Calculations on a Sb dopant on a C site in B₄C [Cm, no. 8] (substitutional site 2a, coordination number 6 with B ligands, mean bond length at the site 1.74 Å) with DD-RSH-CAM yield a nearest-neighbour Sb–B distance, charge state +1 of 1.94 Å, a Sb dopant offset from the lattice site at q = +1 of 0.30 Å, a nearest-neighbour Sb–B distance, charge state -1 of 1.99 Å and a Sb dopant offset from the lattice site at q = -1 of 0.39 Å.